Calculated properties

| Formula | Space group | Case | Method | Remark | Result |
|---|---|---|---|---|---|
| monoclinic GeSc2Se2Te2 | C2 | C2 order | TPSS | doubtful: it includes the strain energy of another functional's geometry | relative energy vs. Imm2 ordering -3.531 meV/atom |
| Fe4Co3Pd | Im-3m | +2.4% shear strain between [001] and [110] | MACE-MPA-0 (machine-learned potential) | - | strain energy per atom 3.071 meV/atom; shear stress σs 3.333 GPa |